Calculations on a substitutional vanadium impurity at the tantalum site (site 1 of 2) in MoS8Ta2W [P3m1] (1 out of 6) with DFT-r2SCAN (remark: doubtful: the run may have ended in a false, metastable or unconverged electronic or spin state) yield a density of electronic states g(E) within roughly 0.4 eV on either side of the Fermi level of 0.209 states/eV per atom, a spin polarisation of the electronic states near the Fermi level of -0.83 % and a total magnetic moment per cell of 1.664 μB.
With DFT-HSE06, we obtain for CdK2S4Sn(1 0 0) surface [I-4] (t_film = 10.9 Å) a surface energy per unit area of 0.24 J m-2.